With DFT (PBE), we obtain for orthorhombic W2TiVO8 (Immm, orthorhombic) ((001) biaxial strain, ε∥ = +2.4%, ε⊥ = 0) (remark: not the ground state) a nearest-neighbor distance averaged over all atoms of 1.990 Å, a minimum first-shell coordination distance d_min of V of 1.939 Å and a distance from V to its farthest first-shell neighbor of 2.090 Å.

Calculations on hexagonal MoSSe (P-6m2, hexagonal) (uniaxial strain ε = -2.4% along [1-100]) with PBE+D3(BJ) yield a min. optical phonon freq. at Γ (imag. as negative) of 32.98 1/cm.

With DFT (PBEsol), we obtain for rhombohedral Co3PtSi4 (R3, rhombohedral) (at a pressure of 4 GPa) a cell volume per atom of 11.3 Å3/atom.

With DFT (PBE), we obtain for rhombohedral TiMo (R-3m, rhombohedral) a theoretical density of 7.322 g/cm³, a nearest-neighbor distance averaged over all atoms of 2.695 Å, a unit cell dimension a of 3.031 Å, a c of 12.30 Å and a minimum Mo–neighbor distance d_min of 2.695 Å.

Calculations on hexagonal TaNbC2 (P-6m2, hexagonal) with DFT (PBE) (remark: doubtful) yield a near-Fermi-level density of states (DOS, window half-width ≈ 0.2 eV) of 0.209 states/eV per atom.

Calculations on Sr2NiSi2O7 (P-421m) with PBE+U yield a formation energy from the elements of -2.96 eV atom⁻¹.

Calculations on monoclinic CuFeI4 (Cm, monoclinic) with r2SCAN+rVV10 yield a near-Fermi-level density of states (DOS, window half-width ≈ 0.2 eV) of 0.703 states/eV per atom, a spin polarization around the Fermi energy of -77.23 % and a largest local magnetic moment (spin contribution) of 3.536 Bohr magnetons.

Calculations on hexagonal RhPb (P6_3/mmc, hexagonal) with DFT (r2SCAN) yield a total density of states (TDOS) at EF of 0.338 states/eV per atom and a ⟨vF⟩ of 8.056 10⁵ m/s.

With DFT (PBEsol), we obtain for monoclinic Na6BiSbO8 (P2, monoclinic) (biaxially strained by -1.5% in the (100) plane) an average electron effective mass of 0.42 m_e.

With DFT (PBEsol), we obtain for trigonal GdYO3 (P3m1, trigonal) a formation energy from the elements of -3.60 eV atom⁻¹.

With hybrid DFT (HSE06), we obtain for trigonal Sc2Ge2Te5 (P-3m1, trigonal) (biaxially strained by -1% in the (11-20) plane) a computed minimum direct energy gap of 1.019 eV.

With vdW-DF-cx, we obtain for monoclinic GeSi2N4 (Pm, monoclinic) (biaxially strained by +2% in the (001) plane) a hole effective mass mh* harmonically averaged over directions of 1.108 m_e.

With DFT (PBE), we obtain for tetragonal Er8FeGe2Sb4 (I-42m, tetragonal) a unit cell dimension a of 11.31 Å and a c of 5.730 Å.

Calculations on tetragonal Cs3ZnCl5 (I4/mcm, tetragonal) (uniaxial strain ε = -1.5% along [110]) with DFT (PBEsol) yield a mean transverse strain ε_trans of 0.374 %.

Calculations on tetragonal caesium superoxide (biaxially strained by -2.4% in the (001) plane) with PET-OMAD-S (machine-learned potential) yield a min. optical phonon freq. at Γ (imag. as negative) of 142.8 1/cm.

Calculations on tetragonal Li5InP (P4/mmm, tetragonal) with DFT (PBE) yield a theoretical density of 2.413 g/cm³, a nearest-neighbor distance averaged over all atoms of 2.621 Å, a unit cell dimension a of 4.236 Å, a c of 6.921 Å and an avg. 1NN shell distance (Li site) of 2.806 Å.

Calculations on monoclinic EuNiAl4 (P2_1/m, monoclinic) with PBE+U yield a cell volume per atom of 18.2 Å3/atom.

Calculations on a 2D sheet of InGaSe2 with DFT (PBE) (remark: doubtful) yield an ionization potential (IP) of 5.98 eV.

With SevenNet-0 (machine-learned potential), we obtain for CaAgGaSb2 (P3m1) a K0 of 36 GPa.

Calculations on orthorhombic Ti2N2ClBr (Pmm2, orthorhombic) (biaxially strained by +1.5% in the (001) plane) with PBE+D3(BJ) yield a cell volume per atom of 17.6 Å3/atom.

Calculations on Mg2ZnHgSTe3 (Pmm2) (+0.5% biaxial strain in the (001) plane) with DFT-LDA yield a computed energy band gap of 0.60 eV.

Calculations on tetragonal MnGe2 (I4/mcm, tetragonal) with DFT (PBE) yield a near-Fermi-level density of states (DOS, window half-width ≈ 0.2 eV) of 0.557 states/eV per atom, a spin polarization around the Fermi energy of -13.22 % and a largest local magnetic moment (spin contribution) of 1.725 Bohr magnetons.

Calculations on tetragonal MnPd2Sb (P4/mmm, tetragonal) (moments aligned ferromagnetically) with AM05 (remark: doubtful: it includes the strain energy of another functional's geometry) yield a formation energy from the elements of -0.23 eV atom⁻¹.

Calculations on Fe3Co3Pd2Ni4 (Cm) with DFT (PBEsol) yield a formation energy from the elements of 0.05 eV atom⁻¹.